aqueous Sc-N scission with F⁻ as the etching species (ScF2(H2O)-NHSc(OH)2(H2O) cluster for ScN), 3 further explicit waters, etchant at 1 mol/L, a path on which the metal first binds the new group by ωB97M-V/SMD//B3LYP-D4 (remark: this method missed its lab check; the change with temperature is unreliable; the metal has fewer neighbors than in many solids, so may react far more easily than its film; the metal may hold too few waters; ωB97M-V's barriers on metals are below measured ones; forms with a further bridge, which can be much lower, were left out) => ΔG‡ at 80 °C (maximum rise in G from the reactants or any prior minimum) 46.8 kJ mol⁻¹, lg(k/s⁻¹) per bond from Eyring theory at 80 °C and c(etchant) = 1 mol/L 5.9
bare Mo(110), C atom (bonded to 3 C and Hf; one of 2 alike) of intact adsorbed Hf(MeCp)2Me(OMe), coverage 0.65 per nm² by r2SCAN+rVV10 (remark: partly dissociated, with a bond stretched by over 18%; at best metastable, as a reacted form is lower) => lower end of the C–C bond-length range 1.41 angstrom, C-C bond length (max) 1.48 angstrom, length of the C–Hf bond 2.61 angstrom, vertical position with respect to the top non-H surface atom prior to adsorption 3.6 angstrom
ScAl (No. 221), vacancy-assisted cadmium migration, on Sc's site, paired with a vacancy of Sc by PBEsol on r2SCAN geometries (remark: not checked against measurements; the whole cell distorts, so it may depend on the cell's size; an upper bound; activation energies built on it missed their lab check) => Em (3D) 1.56 eV, energy of the highest solute–vacancy exchange transition state above the lowest-energy solute–vacancy pair 1.06 eV
amorphous In-Ga-Zn-O (In:Ga:Zn = 10:1:1), O atom (bonded to 3 In; 2.90 Å from the defect) at an O vacancy holding one H (charge -1; as H on metal; the missing O was bonded to 4 In; nearest metals In at 2.0 Å, In at 2.4 Å, Zn at 2.6 Å, In at 2.8 Å and In at 2.8 Å) by LAK on r2SCAN geometries (remark: such values missed their lab check; a learned potential made the glass; it may ionize in a larger cell; metals trap two of the electrons, and in HSE06 such forms are almost never as stable as charge +1; includes a lasting rearrangement of the glass) => ¹⁷O NMR quadrupolar coupling parameter C_Q 4.31 MHz
clean Si(001)-2×1, band of the rock of SnH3 bonded to Ge (2 modes per cell) at the reacting site after the step SnH4(g) → SnH3* + H* (at neighbouring atoms of two dimers in one row (bare Ge and bare Ge)), 2.4 nm² cell by DFT (PBEsol) (remark: not checked against measurements; the product may have lower forms; rough, from few k-points) => IR intensity per cell summed over both in-plane directions 9.2 km/mol
otherwise H-terminated 4H-SiC(11-20), reaction SiH3CH3(g) → SiH2CH3* + H* (dissociative adsorption; SiH2CH3 goes to the C atom and H to the Si atom) at two bonded surface atoms (bare Si and bare C), 1.07 nm² cell by HSE06-D3(BJ)//r2SCAN+rVV10 (remark: r2SCAN+rVV10 missed its lab check on barriers) => Ea (from the adsorbed state) 0.20 eV, energy of the activated complex with the isolated reactants taken as zero -0.53 eV, ΔE‡_rev 2.45 eV, largest energy rise from any state to any later state along the reaction coordinate 0.20 eV
vapor-phase abstraction reaction of B(CH3)3 with chlorine atoms producing B(CH2)(CH3)2 and HCl by transition-state theory with Eckart tunneling on CCSD(T)//ωB97X-D3(BJ) (remark: this method's rates of abstraction were about tenfold off measurements; a lower saddle may exist; overstated, as the saddle lies below the reactants) => log₁₀[k∞(100 °C)/(cm³ molec⁻¹ s⁻¹)] -10.4, log₁₀[k∞(200 °C)/(cm³ molec⁻¹ s⁻¹)] -10.5, log₁₀[k∞(300 °C)/(cm³ molec⁻¹ s⁻¹)] -10.6, log₁₀[k∞(400 °C)/(cm³ molec⁻¹ s⁻¹)] -10.6
amorphous In-Ga-Zn oxide (In:Ga:Zn = 3:1:1), H atom (of a hydroxyl; nearest O at 0.992 and 1.64 Å; its O has Zn at 2.00 Å (which has 4 O), In at 2.24 Å (5 O), In at 2.52 Å (5 O)) at an O vacancy holding two H (charge +2; as one H on metal and a hydroxyl; the missing O was bonded to 3 In and 1 Zn; nearest metals In at 2.1 Å, In at 2.2 Å, Zn at 2.7 Å, In at 2.7 Å and Zn at 2.9 Å) by DFT (r2SCAN) (remark: such values missed their lab check, which had only other elements; a learned potential made the glass) => ²H quadrupolar coupling constant (C_Q) 0.209 MHz, ηQ 0.01
alpha-quartz germania, point defect Rh_Ge by DD-RSH-CAM (remark: the carriers may be the host's own; a charge may not be stable; a further charge may be stable) => highest stable charge state 5 e
Mo(NH3)I2* rearrangement to Mo(NH2)(HI)I* over Mo/N-terminated β-Mo2N(001) by r2SCAN+rVV10//rev-vdW-DF2 (remark: the same calculation in rev-vdW-DF2 missed its lab check; the barrier may be far too high, as the path may not begin at the reactant's lowest pose; only an estimate, as no saddle converged) => activation energy (Ea) relative to the adsorbed reactant state 2.71 eV
zero-bias MIM junction of FE ZrO2(001) (Pca2_1) with W(110) on both sides, 8 cation planes thick, bcc W strained to fit the film, abrupt single-domain model, polarization counted from cubic fluorite, with 1/2 O removed and 1/2 N added for each outermost cation at its top interface, polarized away from the top interface by PBEsol on r2SCAN+rVV10 geometries (remark: not checked against measurements) => top-interface n-type SBH change from its stoichiometric value -0.10 eV
cubic BAs (F-43m), Cd on B's site by DD-RSH-CAM (remark: not converged with the cell's size; this method missed its lab check on levels) => ZPL energy for electron capture by the 0 charge state 1.22 eV, reorganisation energy λ for electron capture by a centre of charge 0 0.17 eV, average vibrational quantum for electron capture by a centre of charge 0 63 meV, S (Huang–Rhys, lower bound) for e⁻ capture at q = 0 2.7, classical activation energy for non-radiative electron capture by a centre of charge 0 1.67 eV, free-to-bound emission peak (radiative electron capture, initial q = 0) 1.06 eV